With rev-vdW-DF2//r2SCAN+rVV10, we obtain for the reaction Cl* + GeH4 → H* + GeH3Cl on Si0.5Ge0.5(100)-(2×1):Cl (1 Cl per dimer atom) (1.22 nm² cell) (remark: not checked against measurements; one random arrangement of the alloy) a reaction energy (from the separated reactants to the adsorbed products) of 0.10 eV, a reaction energy (from the separated reactants to the separated products) of 0.07 eV and a desorption energy of the gaseous product of -0.02 eV.
Calculations on ytterbium-doped ZrO2 in the polar Pca2_1 phase, Yb on 12.5% of cation sites with compensating V_O on 3.12% of O sites (stress-free, one quasi-random Zr28Yb4O62 cell, single domain, axis 1 the long one and 3 along the polarization as counted from fluorite) with DFT-PBEsol (remark: not checked against measurements) yield an elastic constant C11 of 323 GPa, an elastic constant C22 of 372 GPa, an elastic constant C33 of 362 GPa, an elastic constant C23 of 131 GPa, an elastic constant C13 of 105 GPa and an elastic constant C12 of 139 GPa.
With r2SCAN-D4//ωB97X-D3(BJ), we obtain for the gas-phase dissociation ZnMe2(PH3) → ZnMe2 + PH3 (remark: not checked against measurements) a bond dissociation energy at 0 K of 0.09 eV.
With r2SCAN with half a core hole, we obtain for an O atom (neighbours Ga at 1.91 Å (which has 5 O), Zn at 1.98 Å (4 O), Zn at 2.06 Å (5 O), In at 2.08 Å (6 O); 3.38 Å from the defect) at an O vacancy (charge 0; the missing O was bonded to 2 In and 1 Zn; nearest metals In at 1.7 Å, Zn at 1.8 Å, In at 1.9 Å, In at 3.3 Å and Zn at 3.3 Å) in amorphous In-Ga-Zn-O (In:Ga:Zn = 3:1:1) (1 eV broadening, energy scale calibrated to ZnO's measured peak) (remark: not checked against measurements; a learned potential made the glass; it may ionize in a larger cell; includes a lasting rearrangement of the glass) a peak cross-section of the O K-edge absorption (1st of 2 peaks) of 1.18 Mb and a peak cross-section of the O K-edge absorption (2nd of 2 peaks) of 1.24 Mb.
Calculations on interstitial O at the Σ11 (113)[1-10] symmetric tilt grain boundary in fluorite CoSi2 (one solute atom per 0.94 nm²) with DFT-r2SCAN (remark: not checked against measurements) yield a segregation energy from an interstitial site in bulk CoSi2 (negative if bound) (most stable site) of -1.16 eV.
With ωB97M-V//ωB97X-D3(BJ), we obtain for gaseous WO2Me⁻ (singlet, anion of: methyldioxotungsten) an electronic energy of the triplet relative to the singlet of 0.32 eV.
Calculations on an isolated pair of neutral Si and V atoms (lowest electronic state found, relative to the separate atoms) with scalar-relativistic CCSD(T) (remark: not checked against measurements) yield an interaction energy (1 Å apart) of 66.21 eV, an interaction energy (1.1 Å apart) of 40.87 eV, an interaction energy (1.2 Å apart) of 25.64 eV, an interaction energy (1.3 Å apart) of 16.36 eV, an interaction energy (1.4 Å apart) of 9.975 eV and an interaction energy (1.5 Å apart) of 5.788 eV.
Calculations on Ru(tmm)(CO) adsorbed on Al-terminated RuAl(100) (tmm: trimethylenemethane) with rev-vdW-DF2 yield a net Bader charge on the adsorbate of -2.11 e, a work function change on adsorption (one adsorbate per 1.07 nm²) of 0.41 eV and a highest harmonic wavenumber of the adsorbate of 3136 cm-1.
Calculations on the gas-phase dissociation SiHMe3 → SiMe3 + H with PBE0-D3(BJ)//ωB97X-D3(BJ) (remark: not checked against measurements) yield a bond dissociation energy at 0 K of 3.79 eV.
With r2SCAN+rVV10//rev-vdW-DF2, we obtain for the reaction SiHCl2* → SiHCl* + Cl* on Ru(0001) (remark: not checked against measurements) a reaction energy (each species adsorbed separately) of -0.69 eV.
Calculations on the aqueous cleavage of the In-O bond of In(OH)2(H2O)-OSn(OH)3 (a cluster model of an oxide of In, Ga, Zn or Sn, such as IGZO or ITO) by H2O2 (keeping its O-O bond) (3 further explicit waters, etchant at 1 mol/L, a path on which the metal first binds the new group) with ωB97M-V/SMD//B3LYP-D4 (remark: this method missed its lab check; the change with temperature is unreliable; the metal has fewer neighbors than in many solids, so may react far more easily than its film; the metal may hold too few waters; ωB97M-V's barriers on metals are below measured ones; forms with a further bridge, which can be much lower, were left out) yield a Gibbs energy barrier at 80 °C (largest rise from the reactants or any minimum reached first) of 42.9 kJ/mol and a log10 of the Eyring rate per bond in s⁻¹ (80 °C, 1 mol/L of etchant) of 6.5.
Calculations on the band of the O-H stretch of hydrogen-bonded OH bonded to Si (the higher in wavenumber of 2 such; 2 modes per cell) on amorphous SiO2 with a surface OH density of 4.1 nm⁻² (1.5 nm² cell) with DFT-PBEsol (remark: such values missed their lab check in r2SCAN+rVV10; one small patch, and a learned potential made the glass) yield a harmonic wavenumber (intensity-weighted mean) of 3381 cm-1.
With DFT-HSE06, we obtain for an O vacancy with 2 N in place of 2 O beside it near the interface of amorphous HfO2 on amorphous In3GaZn2O8 (0.5 Å into the amorphous In3GaZn2O8 from interface 1) (remark: one site in one model; a lower structure may be missing; the defect moves or rebonds away from this site; a nearby site is lower; a lower state of another sort isn't counted; not checked against measurements) a passivation reaction energy (negative if exothermic) exchanging atoms with N2 molecules and O2 molecules (Fermi level at mid-gap of amorphous In3GaZn2O8) of 5.47 eV.
With rev-vdW-DF2, we obtain for Co(CH2CHCH2)(CO)2(a) → Co(CO)2(a) + CH2CHCH2(a), CoAl(110), Al/Co termination (remark: this method missed its lab check; no saddle was found on the path) an energy of the proposed path's top above the adsorbed reactant of 0.84 eV.
Calculations on the reaction Hf-O + H2O → Hf-OH + H-O of one molecule with one Hf-O bond in amorphous-phase HfSiO4 (at one 2.24 Å bond picked as typical, with the attacked Hf bonded to 6 O, and the leaving O to 1 Si and 2 Hf at angles of 104° and 127° to the bond) with r2SCAN+rVV10 (remark: a learned potential made the glass; other bonds change too; the attacked bond doesn't fully break) yield a zero-point correction to the transition-state energy (relative to the free gas and the empty glass) of 0.02 eV and a zero-point correction to the reaction energy (from the free gas and the empty glass) of 0.12 eV.
With DFT-PBEsol, we obtain for the band of the bend of SiH bonded to three Si (2 modes per cell) at the reacting site before the step Si-H* + HfCl4 → Si-Cl* + HfHCl3 on Si(100)-(2×1) with the dangling bond of each dimer atom saturated by H (1.2 nm² cell) (remark: not checked against measurements) an infrared intensity (per cell, field normal to the surface) of 0.2 km/mol.